According to DFT-HSE06, the Si(0)→Si(2+)→O diffusion step of O (Si(001)/SiO2 interface, model A, entry 30, r(Si-Si) = 2.39 Å, θ(Si-O-Si) = 141°, ε = +3.0%) has a reaction energy of the hop of 5.03 eV and a migration barrier of 5.49 eV. At the DFT-r2SCAN level, arsenic replacing silicon at site 4 (surrounded by 3 Ti and 3 Si) in atomic plane 2 of sample 17 of an amorphous Ti0.50Si0.50 contact on silicon shows a ΔV on dopant incorporation of 3.34 Å^3, an energy change remaining after removal of the dopant of -4e-05 eV and an absolute value of the volume change that persists after the dopant is removed of 0.14 Å^3. At the kinetic Monte Carlo on r2SCAN (VASP, hop ceiling: 10) level, chemisorbed O on 1 ML Rh/Ir(111) after dosing 50 L of O2 at 450 K shows an oxygen coverage θO of 0.44 ML. At the r2SCAN (our DFT code, relaxing) level, a Σ7(123) cobalt grain boundary with co-segregated interstitial sulfur (site 1) and interstitial phosphorus (site 2) shows a mean segregation energy ΔE_seg per point defect of -1.50 eV, a specific grain-boundary energy of -0.687 J/m² and an excess volume Vex of 0.958 Å. At the DFT-r2SCAN level, boron replacing silicon at site 2 (surrounded by 1 Ti and 3 Si) in atomic plane 2 of sample 16 of an amorphous Ti0.50Si0.50 contact on silicon shows a ΔV on dopant incorporation of -12.9 Å^3, an energy change remaining after removal of the dopant of 0.00025 eV and an absolute value of the volume change that persists after the dopant is removed of 0.32 Å^3. At the HSE06 (CP2K, on relaxed structures, arrangements: 3) level, Si diffusion via Si⁰-Ge-O (Ge on the Si³⁺ site) in SiO2/Si(001) interface model A (entry 1, d(Si-Si) = 2.39 Å, ∠Si-O-Si = 118°) shows an E_f (relative to the atom in c-Si) of 3.62 eV and a reaction energy of the hop of -0.609 eV. According to LDA (CP2K, unrelaxed, minimal basis), a Σ13(510) Mo grain boundary with C at interstitial site 1 has a specific resistance of 0.4227 fΩ m². At the PET-MAD (a learned potential) level, a Σ19(116) grain boundary in W with Cl in hole 1 and Cl in hole 2 and its roomy atom taken out shows a mean segregation energy ΔE_seg per point defect of -3.11 eV, a specific grain-boundary energy of -0.745 J/m² and an excess volume Vex of 1.22 Å. According to PET-MAD (a learned potential), B hopping along Si²⁺-O-Ge(for Si⁴⁺) at a Si(001)/SiO2 interface, model B (across 21: Si-O-Si 150°) with charge +1 has a formation energy (references: atom in bulk crystalline Si, host with the same charge) of 2.87 eV and a reaction energy of the hop of -1.04 eV. At the PET-MAD (a learned potential) level, O/Ce(111) (ε = -4.8%) shows an adsorption energy ΔE_O at θ = 1/4 ML of -6.31 eV, an oxygen adsorption energy for the coverage step from 1/4 to 1/2 ML of -6.16 eV, an O adsorption energy (θ = 1/2 → 1 ML) of -4.54 eV and an ω⊥ of adsorbed O at θ = 1/4 ML of 310 1/cm. According to DFT-r2SCAN, a Σ9(221) grain boundary in Rh with Cl for its roomy atom and Cl for its tight atom has a mean segregation energy ΔE_seg per point defect of -1.90 eV, a specific grain-boundary energy of -1.63 J/m², an excess volume Vex of 1.71 Å and a specific resistance of 0.7512 fΩ m². At the DFT-r2SCAN level, a Σ5(310) grain boundary in molybdenum with sulfur segregated to interstitial site 1 shows a mean segregation energy ΔE_seg per point defect of -2.78 eV, a specific grain-boundary energy of -0.997 J/m², an excess volume Vex of 0.795 Å and a specific resistance of 1.407 fΩ m².